- amorphous In-Ga-Zn oxide (In:Ga:Zn = 1:1:2), Ga atom (neighbours O at 1.88, 1.91, 1.97, 2.00 and 2.15 Å; nearest metal Zn at 2.89 Å), defect-free, quenched sample 3: r²SCAN (remark: not checked against measurements; a learned potential made the glass) initial-state ΔBE(Ga 1s) vs. the Ga mean in the defect-free film 0.45 eV
- amorphous In-Ga-Zn oxide (In:Ga:Zn = 3:1:1), Ga atom (bonded to 4 O; to 5 O without the defect; 2.96 Å from the defect) at interstitial H (charge +1; as a hydroxyl; nearest metals Ga at 2.4 Å, Zn at 2.7 Å, Zn at 2.8 Å, Zn at 2.9 Å and Ga at 3.0 Å): r²SCAN (remark: not checked against measurements; a learned potential made the glass; without the cell's charged background, about 0.2 eV higher per unit of positive charge; with the core hole its sign may differ) initial-state ΔBE(Ga 1s) vs. the Ga mean in the defect-free film 0.07 eV, initial-state contribution to the Ga 1s binding energy shift, referenced to the same atom with no defect present 0.05 eV
- underdense amorphous InGaZnO4 of density 5.53 g/cm³, Ga atom (bonded to 5 O; 3.36 Å from the defect) at interstitial H (charge -1; as H on metal; nearest metals Zn at 1.6 Å, Zn at 2.0 Å, Zn at 2.6 Å, Ga at 3.1 Å and Ga at 3.2 Å): r²SCAN (remark: not checked against measurements; a learned potential made the glass; usually not the lowest form at this charge; without the cell's charged background, about 0.2 eV higher per unit of positive charge; with the core hole its sign may differ) initial-state ΔBE(Ga 1s) vs. the Ga mean in the defect-free film -0.25 eV, initial-state contribution to the Ga 1s binding energy shift, referenced to the same atom with no defect present -0.08 eV
- amorphous phase of In-Ga-Zn-O with 3:1:2 cation stoichiometry, Ga atom (bonded to 4 O; 3.26 Å from the defect) at interstitial H (charge -1; as H on metal; nearest metals Zn at 1.8 Å, In at 1.9 Å, In at 2.8 Å, Zn at 3.1 Å and Ga at 3.3 Å): r²SCAN (remark: not checked against measurements; a learned potential made the glass; usually not the lowest form at this charge; without the cell's charged background, about 0.2 eV higher per unit of positive charge; with the core hole its sign may differ) initial-state ΔBE(Ga 1s) vs. the Ga mean in the defect-free film -0.25 eV, initial-state contribution to the Ga 1s binding energy shift, referenced to the same atom with no defect present 0.02 eV
- amorphous indium-gallium oxide (1:1 In:Ga), Ga atom (bonded to 5 O; 2.42 Å from the defect) at interstitial H (charge +1; as a hydroxyl; nearest metals Ga at 2.4 Å, In at 2.6 Å, In at 2.6 Å, In at 2.9 Å and In at 3.2 Å): r²SCAN (remark: not checked against measurements; a learned potential made the glass; without the cell's charged background, about 0.2 eV higher per unit of positive charge; with the core hole its sign may differ) initial-state ΔBE(Ga 1s) vs. the Ga mean in the defect-free film 0.06 eV, initial-state contribution to the Ga 1s binding energy shift, referenced to the same atom with no defect present 0.37 eV
- amorphous indium-gallium oxide (1:5 In:Ga), Ga atom (bonded to 4 O; 3.29 Å from the defect) at interstitial H (charge -1; as H on metal; nearest metals Ga at 1.6 Å, Ga at 2.6 Å, Ga at 3.1 Å, Ga at 3.2 Å and Ga at 3.3 Å): r²SCAN (remark: not checked against measurements; a learned potential made the glass; usually not the lowest form at this charge; without the cell's charged background, about 0.2 eV higher per unit of positive charge; with the core hole its sign may differ) initial-state ΔBE(Ga 1s) vs. the Ga mean in the defect-free film -0.30 eV, initial-state contribution to the Ga 1s binding energy shift, referenced to the same atom with no defect present -0.20 eV
- amorphous Ga2O3, Ga atom (bonded to 5 O; 2.41 Å from the defect) at interstitial H (charge -1; as a hydroxyl; nearest metals Ga at 2.4 Å, Ga at 2.4 Å, Ga at 2.8 Å, Ga at 3.2 Å and Ga at 3.4 Å): r²SCAN (remark: not checked against measurements; a learned potential made the glass; metals trap two of the electrons, and in HSE06 such forms are almost never as stable as charge +1; includes a lasting rearrangement of the glass; without the cell's charged background, about 0.2 eV higher per unit of positive charge; with the core hole its sign may differ) initial-state ΔBE(Ga 1s) vs. the Ga mean in the defect-free film 0.00 eV, initial-state contribution to the Ga 1s binding energy shift, referenced to the same atom with no defect present -0.03 eV
- amorphous phase of In-Ga-Zn-O with 1:2:1 cation stoichiometry, Ga atom (bonded to 4 O; 3.95 Å from the defect) at interstitial H (charge -1; as a hydroxyl; nearest metals In at 2.6 Å, Ga at 2.6 Å, In at 2.6 Å, Ga at 2.9 Å and Ga at 3.3 Å): r²SCAN (remark: not checked against measurements; a learned potential made the glass; metals trap two of the electrons, and in HSE06 such forms are almost never as stable as charge +1; includes a lasting rearrangement of the glass; without the cell's charged background, about 0.2 eV higher per unit of positive charge; with the core hole its sign may differ) initial-state ΔBE(Ga 1s) vs. the Ga mean in the defect-free film 0.30 eV, initial-state contribution to the Ga 1s binding energy shift, referenced to the same atom with no defect present 0.02 eV
- amorphous phase of In-Ga-Zn-O with 4:2:3 cation stoichiometry, Ga atom (bonded to 4 O; 2.30 Å from the defect) at an O vacancy (charge +2; the missing O was bonded to 1 In, 1 Ga and 1 Zn; nearest metals Zn at 2.2 Å, In at 2.2 Å, Ga at 2.3 Å, Zn at 3.3 Å and In at 3.4 Å): r²SCAN (remark: not checked against measurements; a learned potential made the glass; without the cell's charged background, about 0.2 eV higher per unit of positive charge; with the core hole its sign may differ) initial-state ΔBE(Ga 1s) vs. the Ga mean in the defect-free film 0.29 eV, initial-state contribution to the Ga 1s binding energy shift, referenced to the same atom with no defect present 0.22 eV
- amorphous gallium-zinc oxide (1:2 Ga:Zn), Ga atom (with a share of the trapped electrons; neighbours O at 1.89, 1.94 and 1.97 Å; nearest metal Zn at 2.36 Å; 2.51 Å from the defect) at interstitial H (charge -1; as a hydroxyl; nearest metals Ga at 2.3 Å, Ga at 2.5 Å, Ga at 2.6 Å, Zn at 3.1 Å and Zn at 3.1 Å): r²SCAN (remark: not checked against measurements; a learned potential made the glass; metals trap two of the electrons, and in HSE06 such forms are almost never as stable as charge +1; without the cell's charged background, about 0.2 eV higher per unit of positive charge; with the core hole its sign may differ) initial-state ΔBE(Ga 1s) vs. the Ga mean in the defect-free film -0.44 eV, initial-state contribution to the Ga 1s binding energy shift, referenced to the same atom with no defect present -0.70 eV
- amorphous phase of In-Ga-Zn-O with 1:4:1 cation stoichiometry, Ga atom (bonded to 4 O; 2.27 Å from the defect) at interstitial H (charge +1; as a hydroxyl; nearest metals Ga at 2.3 Å, Zn at 2.5 Å, Ga at 2.5 Å, Ga at 2.5 Å and Zn at 2.8 Å): r²SCAN (remark: not checked against measurements; a learned potential made the glass; without the cell's charged background, about 0.2 eV higher per unit of positive charge; with the core hole its sign may differ) initial-state ΔBE(Ga 1s) vs. the Ga mean in the defect-free film 0.21 eV, initial-state contribution to the Ga 1s binding energy shift, referenced to the same atom with no defect present 0.26 eV
- amorphous phase of In-Ga-Zn-O with 1:3:2 cation stoichiometry, Ga atom (with a share of the trapped electrons; neighbours O at 1.84, 1.88 and 1.92 Å; nearest metal In at 2.65 Å; 4.57 Å from the defect) at interstitial H (charge -1; as a hydroxyl; nearest metals Ga at 2.4 Å, Zn at 2.5 Å, Zn at 2.5 Å, Zn at 2.7 Å and Ga at 2.7 Å): r²SCAN (remark: not checked against measurements; a learned potential made the glass; metals trap two of the electrons, and in HSE06 such forms are almost never as stable as charge +1; includes a lasting rearrangement of the glass; without the cell's charged background, about 0.2 eV higher per unit of positive charge; with the core hole its sign may differ) initial-state ΔBE(Ga 1s) vs. the Ga mean in the defect-free film 0.13 eV, initial-state contribution to the Ga 1s binding energy shift, referenced to the same atom with no defect present 0.42 eV
- amorphous In-Ga-Zn oxide (In:Ga:Zn = 1:3:6), Ga atom (bonded to 4 O; 3.86 Å from the defect) at an O vacancy holding two H (charge +2; as one H on metal and a hydroxyl; the missing O was bonded to 1 In, 1 Ga and 1 Zn; nearest metals Ga at 2.1 Å, Zn at 2.5 Å, In at 2.7 Å, Zn at 3.3 Å and Ga at 3.5 Å): r²SCAN (remark: not checked against measurements; a learned potential made the glass; without the cell's charged background, about 0.2 eV higher per unit of positive charge; with the core hole its sign may differ) initial-state ΔBE(Ga 1s) vs. the Ga mean in the defect-free film 0.47 eV, initial-state contribution to the Ga 1s binding energy shift, referenced to the same atom with no defect present -0.04 eV
- amorphous Ga-Zn oxide (Ga:Zn = 1:1), Ga atom (bonded to 4 O; 3.64 Å from the defect) at interstitial H (charge -1; as H on metal; nearest metals Zn at 1.7 Å, Zn at 1.8 Å, Ga at 2.5 Å, Zn at 3.1 Å and Ga at 3.3 Å): r²SCAN (remark: not checked against measurements; a learned potential made the glass; usually not the lowest form at this charge; without the cell's charged background, about 0.2 eV higher per unit of positive charge; with the core hole its sign may differ) initial-state ΔBE(Ga 1s) vs. the Ga mean in the defect-free film -0.35 eV, initial-state contribution to the Ga 1s binding energy shift, referenced to the same atom with no defect present -0.03 eV
- amorphous phase of In-Ga-Zn-O with 1:1:4 cation stoichiometry, Ga atom (bonded to 4 O; 3.79 Å from the defect) at interstitial H (charge -1; as H on metal; nearest metals Zn at 1.7 Å, Zn at 1.8 Å, Zn at 2.4 Å, Zn at 2.6 Å and Zn at 2.6 Å): r²SCAN (remark: not checked against measurements; a learned potential made the glass; usually not the lowest form at this charge; without the cell's charged background, about 0.2 eV higher per unit of positive charge; with the core hole its sign may differ) initial-state ΔBE(Ga 1s) vs. the Ga mean in the defect-free film 0.18 eV, initial-state contribution to the Ga 1s binding energy shift, referenced to the same atom with no defect present 0.08 eV
- amorphous phase of In-Ga-Zn-O with 2:2:1 cation stoichiometry, Ga atom (bonded to 4 O; 3.24 Å from the defect) at interstitial H (charge -1; as H on metal; nearest metals In at 1.9 Å, In at 2.0 Å, In at 2.2 Å, Zn at 2.9 Å and Ga at 3.2 Å): r²SCAN (remark: not checked against measurements; a learned potential made the glass; usually not the lowest form at this charge; without the cell's charged background, about 0.2 eV higher per unit of positive charge; with the core hole its sign may differ) initial-state ΔBE(Ga 1s) vs. the Ga mean in the defect-free film -0.26 eV, initial-state contribution to the Ga 1s binding energy shift, referenced to the same atom with no defect present -0.03 eV